BaYBi in I4/mmm, (001) surface, 9.1 Å film / optB88-vdW / surface formation energy: 0.4 J/m^2
Ge1 Sn4 Te5 in I4, (100) facet, film thickness 14.7 Å / HSE06 / surface formation energy: 0.2 J/m^2
Ag1 Al4 Co2 Ir1 in R$\bar{3}$m, (11$\bar{2}$0) facet, film thickness 10.4 Å / SevenNet-l3i5 (machine-learned potential) / surface formation energy: 1.4 J/m^2
Ru3 Ta5 in P4/mmm, (110) facet, film thickness 6.7 Å / MACE-MPA-0 (machine-learned potential) / surface formation energy: 2.3 J/m^2